compound & case & functional & remark & result \\
\hline
isolated neutral F–Hg diatomic system & lowest state identified, atoms colliding head-on, vs. initial relative kinetic energy & scalar-relativistic r²SCAN & not checked against measurements & classical turning point at 1000 eV 0.516 Å; classical turning point at 3000 eV 0.3503 Å \\
isolated neutral C–Se diatomic system & lowest state identified, atoms colliding head-on, vs. initial relative kinetic energy & scalar-relativistic CCSD(T) & not checked against measurements & classical turning point at 1 eV 1.279 Å; classical turning point at 3 eV 1.243 Å; classical turning point at 10 eV 1.153 Å; classical turning point at 30 eV 1.010 Å; classical turning point at 100 eV 0.789 Å; classical turning point at 300 eV 0.567 Å \\
isolated neutral Li–Cs diatomic system & lowest state identified, atoms colliding head-on, vs. initial relative kinetic energy & scalar-relativistic LDA & not checked against measurements & classical turning point at 1000 eV 0.344 Å; classical turning point at 3000 eV 0.2092 Å \\
isolated neutral Si–Nb diatomic system & lowest state identified, atoms colliding head-on, vs. initial relative kinetic energy & scalar-relativistic r²SCAN & not checked against measurements & classical turning point at 1 eV 1.744 Å; classical turning point at 3 eV 1.665 Å; classical turning point at 10 eV 1.499 Å; classical turning point at 30 eV 1.278 Å; classical turning point at 100 eV 1.016 Å; classical turning point at 300 eV 0.758 Å \\
isolated neutral Al–Sc diatomic system & lowest state identified, atoms colliding head-on, vs. initial relative kinetic energy & scalar-relativistic MP2 & not checked against measurements & classical turning point at 1 eV 2.083 Å; classical turning point at 3 eV 1.804 Å; classical turning point at 10 eV 1.485 Å; classical turning point at 30 eV 1.214 Å; classical turning point at 100 eV 0.932 Å; classical turning point at 300 eV 0.647 Å \\
isolated neutral Ir–Hg diatomic system & lowest state identified, atoms colliding head-on, vs. initial relative kinetic energy & scalar-relativistic CCSD(T) & not checked against measurements; lacks spin-orbit coupling, which matters here & classical turning point at 1 eV 2.218 Å; classical turning point at 30 eV 1.572 Å \\
an isolated pair of neutral V and Zn atoms & lowest electronic state found, head-on collision, by centre-of-mass energy & scalar-relativistic MP2 & not checked against measurements & classical turning point at 1 eV 2.024 Å; classical turning point at 3 eV 1.799 Å; classical turning point at 10 eV 1.509 Å; classical turning point at 30 eV 1.243 Å; classical turning point at 100 eV 0.967 Å; classical turning point at 300 eV 0.731 Å \\
isolated neutral Mg–Ar diatomic system & lowest state identified, atoms colliding head-on, vs. initial relative kinetic energy & scalar-relativistic MP2 & not checked against measurements & classical turning point at 1000 eV 0.4094 Å; classical turning point at 3000 eV 0.2468 Å \\
isolated neutral Ir–Tl diatomic system & lowest state identified, atoms colliding head-on, vs. initial relative kinetic energy & scalar-relativistic PBE0 & not checked against measurements & classical turning point at 300 eV 1.041 Å; classical turning point at 1000 eV 0.792 Å; classical turning point at 3000 eV 0.596 Å \\
isolated neutral Sr–Rh diatomic system & lowest state identified, atoms colliding head-on, vs. initial relative kinetic energy & scalar-relativistic MP2 & not checked against measurements; far from CCSD(T), as second order isn't enough & classical turning point at 10 eV 1.533 Å \\
an isolated pair of neutral P and Sr atoms & lowest electronic state found, head-on collision, by centre-of-mass energy & scalar-relativistic CCSD(T) & not checked against measurements & classical turning point at 1000 eV 0.523 Å; classical turning point at 3000 eV 0.3461 Å \\
an isolated pair of neutral Be atoms & lowest electronic state found, head-on collision, by centre-of-mass energy & scalar-relativistic Hartree-Fock & not checked against measurements & classical turning point at 1 eV 1.689 Å; classical turning point at 3 eV 1.458 Å; classical turning point at 10 eV 1.068 Å; classical turning point at 30 eV 0.696 Å; classical turning point at 100 eV 0.4311 Å; classical turning point at 300 eV 0.2635 Å \\
isolated neutral Ne–Pb diatomic system & lowest state identified, atoms colliding head-on, vs. initial relative kinetic energy & scalar-relativistic Hartree-Fock & not checked against measurements & classical turning point at 300 eV 0.772 Å; classical turning point at 1000 eV 0.541 Å; classical turning point at 3000 eV 0.369 Å \\
isolated neutral Ca–Pt diatomic system & lowest state identified, atoms colliding head-on, vs. initial relative kinetic energy & scalar-relativistic PBE0 & not checked against measurements & classical turning point at 300 eV 0.852 Å; classical turning point at 1000 eV 0.627 Å; classical turning point at 3000 eV 0.4445 Å \\
isolated neutral Ni–I diatomic system & lowest state identified, atoms colliding head-on, vs. initial relative kinetic energy & scalar-relativistic PBE0 & not checked against measurements & classical turning point at 1000 eV 0.629 Å; classical turning point at 3000 eV 0.4529 Å \\
isolated neutral Al–W diatomic system & lowest state identified, atoms colliding head-on, vs. initial relative kinetic energy & scalar-relativistic MP2 & not checked against measurements; lacks spin-orbit coupling, which matters here & classical turning point at 1 eV 1.951 Å; classical turning point at 3 eV 1.817 Å; classical turning point at 10 eV 1.570 Å; classical turning point at 30 eV 1.308 Å; classical turning point at 100 eV 1.033 Å \\
isolated neutral Na–Os diatomic system & lowest state identified, atoms colliding head-on, vs. initial relative kinetic energy & scalar-relativistic MP2 & not checked against measurements; lacks spin-orbit coupling, which matters here & classical turning point at 1 eV 2.002 Å; classical turning point at 3 eV 1.823 Å; classical turning point at 10 eV 1.537 Å; classical turning point at 30 eV 1.271 Å; classical turning point at 100 eV 0.997 Å \\
isolated neutral Si–As diatomic system & lowest state identified, atoms colliding head-on, vs. initial relative kinetic energy & scalar-relativistic CCSD(T) & not checked against measurements & classical turning point at 1000 eV 0.4871 Å; classical turning point at 3000 eV 0.3217 Å \\
isolated neutral Mg–Al diatomic system & lowest state identified, atoms colliding head-on, vs. initial relative kinetic energy & scalar-relativistic Hartree-Fock & not checked against measurements & classical turning point at 1000 eV 0.3562 Å; classical turning point at 3000 eV 0.2189 Å \\
isolated neutral Li–V diatomic system & lowest state identified, atoms colliding head-on, vs. initial relative kinetic energy & scalar-relativistic Hartree-Fock & not checked against measurements & classical turning point at 1 eV 2.093 Å; classical turning point at 3 eV 1.636 Å; classical turning point at 10 eV 1.195 Å; classical turning point at 30 eV 0.907 Å; classical turning point at 100 eV 0.630 Å; classical turning point at 300 eV 0.4195 Å \\
an isolated pair of neutral S and Tc atoms & lowest electronic state found, head-on collision, by centre-of-mass energy & scalar-relativistic PBE0 & not checked against measurements & classical turning point at 1 eV 1.635 Å; classical turning point at 3 eV 1.576 Å; classical turning point at 10 eV 1.441 Å; classical turning point at 30 eV 1.255 Å; classical turning point at 100 eV 1.010 Å; classical turning point at 300 eV 0.783 Å \\
isolated neutral In–In diatomic system & lowest state identified, atoms colliding head-on, vs. initial relative kinetic energy & scalar-relativistic ωB97M-V & not checked against measurements & classical turning point at 1 eV 2.177 Å; classical turning point at 3 eV 2.019 Å; classical turning point at 10 eV 1.773 Å; classical turning point at 30 eV 1.517 Å; classical turning point at 100 eV 1.238 Å; classical turning point at 300 eV 0.981 Å \\
isolated neutral Te–Cs diatomic system & lowest state identified, atoms colliding head-on, vs. initial relative kinetic energy & scalar-relativistic LDA & not checked against measurements & classical turning point at 1000 eV 0.748 Å; classical turning point at 3000 eV 0.536 Å \\
isolated neutral As–Ba diatomic system & lowest state identified, atoms colliding head-on, vs. initial relative kinetic energy & scalar-relativistic ωB97M-V & not checked against measurements & classical turning point at 1000 eV 0.676 Å; classical turning point at 3000 eV 0.476 Å \\
isolated neutral Ge–Se diatomic system & lowest state identified, atoms colliding head-on, vs. initial relative kinetic energy & scalar-relativistic LDA & not checked against measurements & classical turning point at 1 eV 1.602 Å; classical turning point at 3 eV 1.557 Å; classical turning point at 10 eV 1.446 Å; classical turning point at 30 eV 1.271 Å; classical turning point at 100 eV 1.024 Å; classical turning point at 300 eV 0.806 Å \\
an isolated pair of neutral Mn and Xe atoms & lowest electronic state found, head-on collision, by centre-of-mass energy & scalar-relativistic ωB97M-V & not checked against measurements & classical turning point at 1 eV 2.617 Å; classical turning point at 3 eV 2.159 Å; classical turning point at 10 eV 1.769 Å; classical turning point at 30 eV 1.448 Å; classical turning point at 100 eV 1.131 Å; classical turning point at 300 eV 0.873 Å \\
isolated neutral Mg–Sr diatomic system & lowest state identified, atoms colliding head-on, vs. initial relative kinetic energy & scalar-relativistic MP2 & not checked against measurements & classical turning point at 1 eV 2.841 Å; classical turning point at 3 eV 2.376 Å; classical turning point at 100 eV 0.997 Å; classical turning point at 300 eV 0.717 Å; classical turning point at 1000 eV 0.4927 Å; classical turning point at 3000 eV 0.3207 Å \\
an isolated pair of neutral He and Mg atoms & lowest electronic state found, head-on collision, by centre-of-mass energy & scalar-relativistic MP2 & not checked against measurements & classical turning point at 1000 eV 0.1528 Å; classical turning point at 3000 eV 0.0742 Å \\
isolated neutral Kr–Pb diatomic system & lowest state identified, atoms colliding head-on, vs. initial relative kinetic energy & scalar-relativistic LDA & not checked against measurements & classical turning point at 300 eV 0.973 Å; classical turning point at 1000 eV 0.721 Å; classical turning point at 3000 eV 0.523 Å \\
isolated neutral C–Nb diatomic system & lowest state identified, atoms colliding head-on, vs. initial relative kinetic energy & scalar-relativistic PBE0 & not checked against measurements & classical turning point at 1 eV 1.295 Å; classical turning point at 3 eV 1.254 Å; classical turning point at 10 eV 1.157 Å; classical turning point at 30 eV 1.012 Å; classical turning point at 100 eV 0.808 Å; classical turning point at 300 eV 0.604 Å \\
isolated neutral Ga–W diatomic system & lowest state identified, atoms colliding head-on, vs. initial relative kinetic energy & scalar-relativistic ωB97M-V & not checked against measurements; lacks spin-orbit coupling, which matters here & classical turning point at 1 eV 1.988 Å; classical turning point at 3 eV 1.863 Å; classical turning point at 10 eV 1.634 Å; classical turning point at 30 eV 1.388 Å; classical turning point at 100 eV 1.117 Å \\
isolated neutral He–Ti diatomic system & lowest state identified, atoms colliding head-on, vs. initial relative kinetic energy & scalar-relativistic r²SCAN & not checked against measurements & classical turning point at 300 eV 0.3668 Å; classical turning point at 1000 eV 0.210 Å; classical turning point at 3000 eV 0.1082 Å \\